{"formula": "(11-25) twin boundary of TaN in its WC-type structure", "xc": "PBEsol", "remark": "not checked against measurements", "grain boundary formation energy [J m-2]": 3.006}
{"formula": "hcp-Ru symmetric tilt GB, GB plane (30-34), tilt axis [1-210]", "xc": "RPBE", "remark": "the same calculation in r2SCAN missed its lab check", "grain boundary formation energy [J m-2]": 1.630}